Simulation summary

1. Nb8Sn3AuC4 [Imm2], at 6 GPa: optB86b-vdW N(E) within ~0.4 eV of E_F 0.500 states/eV per atom
2. Pt5NiAs [P4/mmm]: PBEsol N(E) within ~0.4 eV of E_F 1.061 states/eV per atom, highest spin magnetic moment among all atomic sites 0.756 μ_B, orbital contribution to the magnetic moment of the most magnetic element -0.003 μ_B
3. La2IrIn8 [P4/mmm], +2% uniaxial strain along [110]: LDA N(E) within ~0.4 eV of E_F 0.439 states/eV per atom
4. Rh5CuAl6 [Cmmm]: HSE12 N(E) within ~0.4 eV of E_F 0.229 states/eV per atom
5. Y3InN2 [P63/mmc], at 16 gigapascals: revTPSS N(E) within ~0.4 eV of E_F 0.399 states/eV per atom
6. HfZr2TiTe8 [P2/m]: r2SCAN N(E) within ~0.4 eV of E_F 0.325 states/eV per atom
7. Ti3MoPd2 [P-3m1]: r2SCAN N(E) within ~0.4 eV of E_F 0.943 states/eV per atom
8. C4N5O3 [P-1], at 4.5 gigapascals: HSE06+D3(BJ) N(E) within ~0.4 eV of E_F 0.150 states/eV per atom
9. In6GaN2Sb5 [R3m]: LDA N(E) within ~0.4 eV of E_F 0.177 states/eV per atom
10. FeCoAl2 [P4/mmm], P4/mmm order with 67% unlike pairs: PBEsol N(E) within ~0.4 eV of E_F 0.769 states/eV per atom, spin polarization near the Fermi level -34.69 %, highest spin magnetic moment among all atomic sites 0.521 μ_B, magnetocrystalline anisotropy per atom (positive favours an easy axis over an easy plane) 0.031 meV per atom, magnetocrystalline anisotropy energy density (positive for an easy axis) 0.443 MJ/m³, orbital contribution to the magnetic moment of the most magnetic element 0.044 μ_B
11. BaAu2VSe4 [I222], ↑↓↑↓ spin stacking of (110) planes: PBEsol N(E) within ~0.4 eV of E_F 0.358 states/eV per atom, highest spin magnetic moment among all atomic sites 0.988 μ_B, ΔE with respect to the FM-initialized state 20.38 meV per V atom
12. ZrMoSn2S8 [C2/m]: SCAN N(E) within ~0.4 eV of E_F 0.429 states/eV per atom
13. RuCo2Ni2Si10 [R3m], at 3 gigapascals: MS-B86bl N(E) within ~0.4 eV of E_F 0.260 states/eV per atom
14. HfTi2Se6 [P-31m], ordered, space group P-31m, 67% unlike pairs: r²SCAN+D3(BJ) N(E) within ~0.4 eV of E_F 0.238 states/eV per atom
15. Hf3TiC2Se2 [P-3m1], in the unit cell of Hf3TiC2S2: SCAN+rVV10 N(E) within ~0.4 eV of E_F 0.196 states/eV per atom
16. Ag3CuBr8 [R-3m], at 4 GPa: revTPSS N(E) within ~0.4 eV of E_F 0.751 states/eV per atom
17. Ti6Nb3FeRu2 [Cmmm], uniaxial strain ∥ [100]: -3%: HSE06 N(E) within ~0.4 eV of E_F 0.555 states/eV per atom, strain energy per atom 6.040 meV per atom, uniaxial tensile stress (negative in compression) -4.592 GPa
18. TiFeIrZn [F-43m], spins parallel: MGGAC N(E) within ~0.4 eV of E_F 0.840 states/eV per atom, spin polarization near the Fermi level -52.07 %, highest spin magnetic moment among all atomic sites 2.217 μ_B
19. TiReS4 [P-3m1]: LDA N(E) within ~0.4 eV of E_F 0.621 states/eV per atom, highest spin magnetic moment among all atomic sites 0.000 μ_B
20. TaNb6WC4 [P3m1], ε_biax = +1% in the (0001) plane: r²SCAN-L N(E) within ~0.4 eV of E_F 0.425 states/eV per atom
21. Al3B4Sb5As2 [Imm2]: r2SCAN N(E) within ~0.4 eV of E_F 0.057 states/eV per atom
22. vanadium dioxide [Pbcn]: r²SCAN+SOC N(E) within ~0.4 eV of E_F 0.338 states/eV per atom, highest spin magnetic moment among all atomic sites 1.141 μ_B, largest orbital moment magnitude on any atom 0.028 μ_B
23. LaTeO [Cmce], (001) biaxial strain, ε_∥ = +1.5%, ε_⊥ = 0: r2SCAN N(E) within ~0.4 eV of E_F 0.180 states/eV per atom, strain energy per atom 5.159 meV per atom, mean biaxial stress (tension positive) 2.373 GPa
24. HfZrNb2Ga2 [I4mm]: PBEsol N(E) within ~0.4 eV of E_F 0.751 states/eV per atom, energy relative to the P4/mmm ordering -0.048 meV per atom
25. HfZr3STe7 [P3m1], ε_biax = +1.6% in the (0001) plane: r2SCAN N(E) within ~0.4 eV of E_F 0.228 states/eV per atom
26. IrRh5Al8 [P2/m]: r2SCAN N(E) within ~0.4 eV of E_F 0.404 states/eV per atom
27. CrPd2Ni [I-4m2]: PBEsol N(E) within ~0.4 eV of E_F 1.225 states/eV per atom, highest spin magnetic moment among all atomic sites 2.427 μ_B
28. Ca2PdIrIn [Pmmn], ordered, space group Pmmn, 100% unlike pairs: r2SCAN N(E) within ~0.4 eV of E_F 0.435 states/eV per atom, E_rel (reference: Pmmn ordering, 0% unlike pairs) 18.81 meV per atom
29. TaIrGe [P-43m]: PBEsol+SOC N(E) within ~0.4 eV of E_F 0.461 states/eV per atom
30. Pt2PdFe9 [P4/mmm]: vdW-DF2 N(E) within ~0.4 eV of E_F 1.479 states/eV per atom, spin polarization near the Fermi level -9.17 %, highest spin magnetic moment among all atomic sites 2.540 μ_B
31. Ga3B5N6Sb2 [Pm], at 7.5 gigapascals: PBEsol N(E) within ~0.4 eV of E_F 0.134 states/eV per atom
32. Co5Cu2Al7 [Cmmm]: BEEF-vdW N(E) within ~0.4 eV of E_F 0.494 states/eV per atom, spin polarization near the Fermi level -1.37 %, highest spin magnetic moment among all atomic sites 0.303 μ_B